Computed values

HfNbTi2Si4 (Pmm2), under 12 GPa | DFT (PBE) | atomic volume: 14.5 Å³ per atom
YBiTe3 (R3m), (0001) in-plane biaxial strain of +1.6%, no out-of-plane cell relaxation | PBE+D3(BJ) | mean nearest-neighbor separation: 3.054 angstrom | minimum first-shell distance around Te: 3.009 angstrom | longest Te–X distance (X = first-shell neighbor): 3.342 angstrom
ZnAl2 (P-3m1), -3% equibiaxial strain in (0001) | DFT (PBEsol) (remark: doubtful: the k-mesh, or the interpolation on it, may be too coarse) | atomic volume: 15.0 Å³ per atom
EuYRu4Al6 (P6/mmm) | DFT (PBEsol) | unit-cell edge length a: 5.423 angstrom | lattice constant c: 8.013 angstrom | density: 6.566 g/cm^3 | mean nearest-neighbor separation: 2.639 angstrom
Y2GeSnO7 (Cm) | MACE-MPA-0 (machine-learned potential) | formation energy: -2.67 eV per atom
ordered Hf0.2Zr0.4Ti0.4N (R3m), (0001) in-plane biaxial strain of +2.4%, no out-of-plane cell relaxation | PET-OMAD-S (machine-learned potential) | ΔE vs. the undeformed cell: 20.89 meV per atom | average in-plane normal stress (+ tensile, − compressive): 12.36 GPa
MoMn (R-3m) | DFT (PBE) (remark: not the ground state; doubtful) | atomic volume: 14.0 Å³ per atom
CaHfPt2 (Amm2), constrained to the BaHfPt2 lattice | vdW-DF-C09 (remark: doubtful: it relaxed to a cell whose proportions differ from the given one's by over 8%) | DOS within ~0.2 eV of EF: 0.610 states/eV per atom | mean carrier speed at the Fermi energy: 4.494 10⁵ m/s